The reaction N-H* + HfCp(NMe2)3 → N-Hf(C5H5)(NMe2)2* + HNMe2 (HfCp(NMe2)3 = (cyclopentadienyl)tris(dimethylamido)hafnium) at a full inhibitor layer of pivalic acid (bound by tBuCOOH + NH2* → C5H9O2* + NH3; 3.4 per nm²), less one molecule per cell, on a-Si3N4 surface bearing 4.3 NH2 groups and 4.3 NH groups per nm² (10 Pa gas pressure, 1.16 nm² cell) was studied in transition-state theory on r²SCAN+rVV10 (remark: not checked against measurements; from a constrained structure, not a true saddle; its edge-sharing tetrahedra may be unusually reactive; one patch of a glass that a learned potential made; the slab has a lower form; with estimated vibrations), where its Arrhenius activation energy of the reaction from the adsorbed state at 250 °C equals 3.77 eV, its log10 of the prefactor of the reaction from the adsorbed state in s⁻¹ at 250 °C equals 11.0, its log10[k(250 °C)/s⁻¹] for the adsorbed precursor state reacting equals -25.4 and its log10 γ (γ = reaction probability per collision) at 250 °C equals -37.7.

Within transition-state theory on r²SCAN+rVV10, the reaction Hf(NEtMe)4 → HfC12H32N4(H)* (in which the surface's O-H bond parts, with what it took from the surface in brackets; Hf(NEtMe)4 = tetrakis(ethylmethylamido)hafnium) at a full inhibitor layer of (dimethylamino)trimethylsilane (bound by SiMe3(NMe2) + H* → SiC3H9* + C2H7N; 2.5 per nm²) on amorphous HfO2 with 6.7 OH per nm² (1.19 nm² cell, gas at 10 Pa) (remark: not checked against measurements; an unconfirmed saddle; one patch of a glass that a learned potential made; with estimated vibrations) is found to have an Arrhenius activation energy of the reaction from the adsorbed state at 250 °C of 0.61 eV, a log10 of the prefactor of the reaction from the adsorbed state in s⁻¹ at 250 °C of 12.6, a log10[k(250 °C)/s⁻¹] for the adsorbed precursor state reacting of 6.6 and a log₁₀ of the forward reaction rate per surface site (s⁻¹) at 250 °C, back reaction ignored of -1.9.

Within transition-state theory on HSE06-D3(BJ)//r²SCAN+rVV10, the reaction O-H* + TaCl5 → O-TaCl4* + HCl on methylated amorphous SiO2 with 2.8 Si-CH3/nm² and 1.4 OH/nm² (model of SiOCH) (10 Pa gas pressure, 1.45 nm² cell) (remark: r2SCAN+rVV10 missed its lab check on sticking probabilities; one patch of a glass that a learned potential made; the slab may have a lower form) is found to have an Arrhenius activation energy of the reaction from the adsorbed state at 250 °C of 0.51 eV, a log10[k(250 °C)/s⁻¹] for the adsorbed precursor state reacting of 7.8, a log10 of the backward rate constant (s⁻¹) at 250 °C of 9.3 and a log10 γ (γ = reaction probability per collision) at 250 °C of -0.6.

The reaction Hf(MeCp)2Me2 → C14H19Hf* + H* (by C-H scission; Hf(MeCp)2Me2 = dimethylbis(methylcyclopentadienyl)hafnium) at a full inhibitor layer of aniline (bound by aniline → C6H6N* + ½ H2; 2.0 per nm²), less one molecule per cell, on bare W(110) (1.48 nm² cell, gas at 10 Pa) was studied in transition-state theory on rev-vdW-DF2//r²SCAN+rVV10 (remark: not checked against measurements; an unconfirmed saddle; with estimated vibrations), where its Arrhenius activation energy of the reaction from the adsorbed state at 250 °C equals 0.25 eV, its log10[k(250 °C)/s⁻¹] for the adsorbed precursor state reacting equals 10.7, its log10 of the backward rate constant (s⁻¹) at 250 °C equals 1.2 and its log10 γ (γ = reaction probability per collision) at 250 °C equals 0.0.

Within transition-state theory on r²SCAN+rVV10, the reaction Ru(EtCp)2 → C14H17Ru* + H* (by C-H scission; Ru(EtCp)2 = bis(ethylcyclopentadienyl)ruthenium) at a full inhibitor layer of butanoic acid (bound by nPrCOOH → C4H7O2* + ½ H2; 6.3 per nm²) on Ru (0001), bare (10 Pa gas pressure, 1.57 nm² cell) (remark: not checked against measurements; a structure isn't fully relaxed; from a constrained structure, not a true saddle; the inhibitors move aside, over an unknown barrier; with estimated vibrations) is found to have an Arrhenius activation energy of the reaction from the adsorbed state at 250 °C of 3.97 eV, a log10 of the prefactor of the reaction from the adsorbed state in s⁻¹ at 250 °C of 12.8, a log10[k(250 °C)/s⁻¹] for the adsorbed precursor state reacting of -25.4 and a log10 γ (γ = reaction probability per collision) at 250 °C of -39.5.

The reaction Hf(NMe2)4 → C8H23HfN4* + H* (by C-H scission; Hf(NMe2)4 = tetrakis(dimethylamido)hafnium) at a full inhibitor layer of benzotriazole (bound by benzotriazole → C6H4N3* + ½ H2; 4.7 per nm²), less one molecule per cell, on Cu (111), bare (10 Pa gas pressure, 1.48 nm² cell) was studied in transition-state theory on optB88-vdW//r²SCAN+rVV10 (remark: not checked against measurements; the inhibitors move aside, over an unknown barrier; with estimated vibrations), where its Arrhenius activation energy of the reaction from the adsorbed state at 250 °C equals 1.51 eV, its log10[k(250 °C)/s⁻¹] for the adsorbed precursor state reacting equals -4.6, its log10 of the backward rate constant (s⁻¹) at 250 °C equals 1.6 and its log10 γ (γ = reaction probability per collision) at 250 °C equals -16.2.